Simulation summary

Gadolinium substituting for magnesium (Gd(Mg)) in ordered Mg0.75Cd0.25Te in P-43m, #215 (atomically ordered alloy) was studied in r²SCAN+rVV10, where its Bader charge on Gd for defect charge state q = +1 equals 1.77 e and its Bader charge on Gd for defect charge state q = -1 equals 1.68 e.

Within PBE0-D3(BJ)//ωB97X-D3(BJ), the vapor-phase ligand metathesis of CoCl2 with SiH2I2 giving CoClI and SiH2ClI (remark: not checked against measurements) is found to have a transition-state enthalpy relative to the free reactants at 298 K for the quartet pathway of 0.2 kJ mol⁻¹.

Phosphorus interstitial migration in titanium carbide (TiC) in Fm-3m, #225 (ground state P on a C site with the C atom pushed out, 1 bar P2, dilute limit, no compound formation) was studied in PBEsol + harmonic transition-state theory on rescaled r²SCAN geometries and vibrations (remark: not checked against measurements; the lowest interstitial has a host atom off its site, which may take a high barrier to reach; in the undisturbed crystal it would dissolve less, bind to vacancies more strongly and perhaps move faster; a lower path may have been missed; reaching this path from the most stable site may cost more), where its log10 permeability in atoms/(m·s) at 100 °C equals -68.8, its log10 permeability in atoms/(m·s) at 400 °C equals -30.2 and its log10 permeability in atoms/(m·s) at 800 °C equals -12.3.

The mean spectrum of 8 random O atoms in a-InGaZnO4 (low density, 5.53 g/cc) (no defects, quench #5, broadening = 1 eV, energy calibrated to expt. ZnO peak) was studied in r²SCAN with half a core hole (remark: not checked against measurements; a learned potential made the glass), where its cross section at the 1st of 2 maxima in the O K-edge NEXAFS spectrum equals 1.01 Mb and its σ_peak (O K-edge, 2nd of 2 peaks) equals 1.07 Mb.

the gas-phase dissociative ionization e⁻ + AsMe2(NEt2) → AsMe2 + NEt2⁺ (rearranged) + 2 e⁻ was studied in r²SCAN-D4//ωB97X-D3(BJ) (remark: not checked against measurements), where its thermochemical threshold at 0 K equals 7.35 eV.

Within RPBE on r²SCAN geometries, the recoil ejection of S from the surface of reconstructed clean m-HfO2(001) surface, subsequently with S substituted for O at 2.8 nm⁻² (1.06 nm² slab at 0 K, outermost S launched along the outward normal, 2 bonds to substrate Hf) (remark: not checked against measurements) is found to have a frozen-geometry removal energy E_rem of neutral S of 7.24 eV.

Within DFT-r2SCAN, an O atom (bonded to 2 Ga and 2 Zn; 3.05 Å from the defect) at an O vacancy (charge 0; the missing O was bonded to 1 Ga and 2 Zn; nearest metals Ga at 1.4 Å, Zn at 1.5 Å, Zn at 1.8 Å, Ga at 3.3 Å and Ga at 3.4 Å) in amorphous gallium zinc oxide with an atomic Ga:Zn ratio of 1:1 (remark: such values missed their lab check; a learned potential made the glass) is found to have a ¹⁷O C_Q of -3.24 MHz and an electric field gradient asymmetry parameter of 0.68.

Within RPBE//rev-vdW-DF2, AlI3 on Al/Sc-terminated Al3Sc(111) at an initial Al adatom coverage of 16.4 × 10¹⁴ cm⁻² (slab cell with a surface area of 1.16 nm²) (remark: the same calculation in rev-vdW-DF2 missed its lab check on clean surfaces; the surface itself rearranges; the layer rearranges into a lower form than its reference; an adsorbed state may be short-lived) is found to have an adsorption energy E_ads (negative = bound) of -1.36 eV and a ΔE_ads relative to the clean surface (positive = weaker adsorption) of -0.09 eV.

the aqueous cleavage of the Si-As bond of SiH2(OH)-AsH2 (a cluster model of arsenic-doped silicon) by HF with H3O⁺ (associative route in 1 M pre-associated etchant with 3 extra explicit solvent waters) was studied in ωB97M-V/C-PCM//B3LYP-D4 (remark: this method missed its lab check; the change with temperature is unreliable), where its common logarithm of the transition-state theory (TST) rate per bond per second with 1 molar pre-associated etchant at 80 °C equals 2.4.

Within r²SCAN on HSE06 geometries, Zn on Si's site next to interstitial Co in diamond cubic Si in Fd-3m (charge 0, spin 1/2, about Cs symmetry, nucleus: Si with 4 Si at 2.36 to 2.39 Å and 1 Co at 2.84 Å, 2.84 Å from the atom with the most spin) (remark: the ground state is unsure; may be spin-contaminated; the isotropic part lacks core polarization) is found to have a Fermi-contact hyperfine coupling a for silicon-29 of -19.9 MHz and a ²⁹Si anisotropic hyperfine parameter b (with A∥ = a + 2b) of -1.67 MHz.

Within HSE06 on r²SCAN geometries, an In atom (bonded to 6 O; 3.13 Å from the defect) at interstitial H (charge -1; as H on metal; nearest metals In at 1.8 Å, In at 2.3 Å, In at 2.5 Å, In at 3.1 Å and In at 3.1 Å) in amorphous indium zinc oxide with an atomic In:Zn ratio of 5:1 (remark: such values missed their lab check, which had only other elements; a learned potential made the glass; usually not the lowest form at this charge; includes a lasting rearrangement of the glass) is found to have a ¹¹⁵In nuclear quadrupole coupling constant (C_Q) of -224 MHz.

Si cluster model Si(OH)3-SiH2SiH3 undergoing Si-Si oxidation by aqueous peroxyacetic acid (microsolvated by 3 additional H2O, c(etchant) = 1 mol/L, oxidation in multiple steps) was studied in LC-ωPBE-D3(BJ)/SMD//B3LYP-D4 (remark: this method missed its lab check; the change with temperature is unreliable), where its base-10 logarithm of the per-bond Eyring rate in s⁻¹ at 80 °C and an etchant concentration of 1 mol L⁻¹ equals -2.2.

A Ga atom (neighbours O at 1.82, 1.84 and 1.90 Å; H at 1.57 Å; nearest metal In at 3.04 Å; 1.57 Å from the defect) at an O vacancy holding one H (charge +1; as H on metal; the missing O was bonded to 2 In and 2 Ga; nearest metals In at 1.9 Å, Ga at 2.0 Å, In at 2.1 Å, Ga at 2.9 Å and Ga at 3.6 Å) in amorphous indium gallium oxide with an atomic In:Ga ratio of 2:1 was studied in LAK on r²SCAN geometries (remark: such values missed their lab check; a learned potential made the glass; includes a lasting rearrangement of the glass), where its C_Q(⁷¹Ga) equals 18.8 MHz and its electric field gradient asymmetry parameter equals 0.31.

Within DFT-r2SCAN, a magnesium–hydrogen defect pair (Mg(Al)–H(i)) in corundum (alumina) (total magnetization (μB): 2 for q = +2, 1 for q = +1) (remark: it has rearranged away from the named sites; one charge is never the lowest (negative U); one charge would lose its carrier to a band; such barriers missed their lab check, and real ones can be far lower) is found to have a classical hole capture barrier at charge +1 from the configuration coordinate diagram of 0.26 eV.

a dangling bond on a Ga atom bonded to three N, with H added, near the interface of Al2O3 on Al0.25Ga0.75N(0001) (at a depth of 0.8 Å in Al0.25Ga0.75N, measured from interface 1 between its Ga face (0001) and Al2O3) was studied in HISS (remark: one site in one model; a lower structure may be missing; the passivant doesn't stay bonded at the defect; the defect moves or rebonds away from this site; its depth differs with its charge; not checked against measurements), where its binding energy of H relative to a free H atom (positive if bound), charge state +1 before and after binding equals 0.96 eV.

the dipolar dissociation (DD) channel e⁻ + Mn(SiH3)(CO)4 → [SiH3]⁻ + [Mn(CO)4]⁺ + e⁻ (gas phase) was studied in r²SCAN-D4//ωB97X-D3(BJ) (remark: not checked against measurements; a ground state's spin is unsure), where its thermochemical threshold at 0 K equals 9.08 eV.